DFT results

With HSE, we obtain for K on Ga's site in GaAl3P4 (P-43m) (an ordered alloy) a d_min(K–P), q = +1 of 2.87 Å, a K dopant offset from the lattice site at q = +1 of 0.61 Å, a d_min(K–P), q = 0 of 2.81 Å, a K dopant offset from the lattice site at q = 0 of 0.61 Å, a d_min(K–P), q = -1 of 2.75 Å and a K dopant offset from the lattice site at q = -1 of 0.47 Å.